Simulation summary

Mo₂Ni₂W in I4mm by PET-OMat-S (machine-learned potential) → lowest optical phonon at the zone centre (negative if imaginary) 108.4 cm⁻¹
C₂H₇N₃O₂ in P1̄ by rVV10 (remark: doubtful) → hole mass (harmonic mean over directions) 3.929 m_e
BaO₈Se₂Sr in P3̄m1 by LDA → volume 17.7 Å³/atom
Ba₂CaS₃ in P3̄m1 by PBEsol+D3(BJ) → formation energy -2.48 eV/atom
BIn₃N₄ in Imm2 by r2SCAN → volume 13.4 Å³/atom
Mg2NiCd in Fm-3m by LDA → calculated band gap 0.00 eV
MgSe₂Sn in Pmmn by rev-vdW-DF2 → calculated band gap 0.64 eV
LaNd₂OSn in P4/mmm, biaxially strained by -1% in the (001) plane by PBEsol (remark: doubtful: the cells may be in different spin or electronic states, so their differences needn't come from the stated change) → density of states within about 0.2 eV of the Fermi level 2.530 states/eV per atom, spin polarisation near the Fermi level 83.28 %, largest spin moment on one atom 3.264 μB, energy relative to the unstrained cell -15.18 meV/atom
AlLiO₆PbSn in R3 by LDA → mean electron effective mass 0.31 m_e
Ti8SiC3 in R-3m, -1.2% biaxial strain in the (10-10) plane by PBEsol → volume 14.2 Å³/atom
InTaO4 in P1 by r2SCAN → density 8.158 g/cm³, mean distance to the nearest neighbour 1.967 Å, lattice constant a 7.063 Å, lattice constant b 7.140 Å, lattice constant c 7.563 Å, mean distance from the In site to its 6 nearest neighbours 2.179 Å
Cs2NaMnH6 in P-3m1 by PBEsol (remark: without LO-TO splitting) → highest zone-center phonon frequency 1565 cm-1
Ni₂PtSi in I4̄m2 by PBEsol → volume 11.8 Å³/atom
AgCr₂N in Pmmn by HSE12 (remark: not the ground state) → calculated band gap 0.00 eV
ilmenite CdSnO3 in R-3, +2.4% uniaxial strain along [1-100] by r2SCAN+D3(BJ)-ATM → volume 13.0 Å³/atom
Pb₆S₅Se in C2/m, ε_[100] = -0.8%, uniaxial by r2SCAN → energy relative to the unstrained cell 0.355 meV/atom, uniaxial stress, positive in tension -0.498 GPa
HfTiPt9In in I4/mmm, at 4 GPa by r2SCAN → lattice constant a 5.603 Å, lattice constant c 23.76 Å, density 18.67 g/cm³, mean distance to the nearest neighbour 2.750 Å, shortest distance from Ti to its first shell of neighbours 2.712 Å, longest distance from Ti to its first shell of neighbours 2.816 Å
LuNiC2 in P4/nmm by PET-OMat-S (machine-learned potential) → volume 11.0 Å³/atom
rhombohedral tetraaluminium tricarbide, +3.38% shear deformation between [0001] and [112̄0] by DD-RSH-CAM → calculated smallest direct gap 3.004 eV
Fe₄HfZr in F4̄3m, ε_[001] = +1%, uniaxial by PBEsol → density 9.969 g/cm³, mean distance to the nearest neighbour 2.566 Å, shortest distance from Hf to its first shell of neighbours 2.851 Å, longest distance from Hf to its first shell of neighbours 2.988 Å, mean transverse strain -0.344 %
SiTi₂ in Cmcm, at the lattice parameters of Ti₂Ga by MGGAC → calculated band gap 0.00 eV
Au₂Cu₂Ni₅ in Immm by PBEsol → lattice constant a 3.602 Å, lattice constant b 7.729 Å, lattice constant c 7.819 Å, density 12.43 g/cm³, mean distance to the nearest neighbour 2.485 Å, shortest distance from Ni to its first shell of neighbours 2.461 Å
Ge₄Ir₃Ni in Pm by MACE-MPA-0 (machine-learned potential) (remark: without LO-TO splitting) → highest zone-center phonon frequency 256 cm-1
C₃H₄I₂O₂ in P2₁/c, external pressure of 1 GPa by r2SCAN+D3(BJ)-ATM → calculated band gap 2.89 eV
AuCrNNi₂ in P4/mmm by PET-OMat-S (machine-learned potential) (remark: not the ground state) → shear modulus (Hill average) 74.24 GPa, Young's modulus (Hill average) 194.4 GPa, elastic constant C11 268.1 GPa, elastic constant C12 135.7 GPa, elastic constant C13 95.35 GPa, elastic constant C33 340.3 GPa
AgBr₁₂Sb₂ in P1̄, biaxially strained by +2.4% in the (001) plane by r2SCAN+D3(BJ) → lattice constant a 6.921 Å, lattice constant b 7.209 Å, lattice constant c 11.09 Å, density 4.615 g/cm³, mean distance to the nearest neighbour 2.565 Å, shortest distance from Br to its first shell of neighbours 2.514 Å
As₃Ba₂Pd₃ in Immm by PBEsol → calculated band gap 0.00 eV
CCr₄Cu₂N in Pmm2, +1.5% uniaxial deformation along [001], cell otherwise fixed by PBEsol (remark: doubtful) → density of states within about 0.2 eV of the Fermi level 0.750 states/eV per atom, spin polarisation near the Fermi level -1.32 %, largest spin moment on one atom 0.887 μB, energy relative to the unstrained cell 2.858 meV/atom, uniaxial stress, positive in tension 5.568 GPa
CaGeMg in P6̄2m, ε_[0001] = +0.8%, uniaxial by PBE0 (remark: doubtful: the run may have ended in a false, metastable or unconverged electronic or spin state) → calculated smallest direct gap 0.274 eV, median energy of the optical transitions 2.573 eV
Ti3PdPt2Si3 in P3m1 by rMS-RPBEl → calculated band gap 0.00 eV
C₂N₂NbTi₃ in R3m by PET-OMat-S (machine-learned potential) → shear modulus (Hill average) 155.7 GPa, Young's modulus (Hill average) 389.3 GPa, elastic constant C11 461.1 GPa, elastic constant C12 148.6 GPa, elastic constant C13 169.2 GPa, elastic constant C33 439.7 GPa
CrMg₂O₆Sc in C2/m, at the lattice parameters of Mg₂ScMoO₆ by r2SCAN → net magnetic moment 0.10 μB/atom